Crystal  Space group  Functional  ΔEf [eV/atom]
Zn4MnFe3O8  P1  r2SCAN+U  -1.6
ordered In0.5Ga0.5As  #122  r2SCAN+rVV10  -0.4
LiMnOs3  #19  DFT (r2SCAN)  0.1
ZnGa2SiN4  #7  DFT (r2SCAN)  -0.8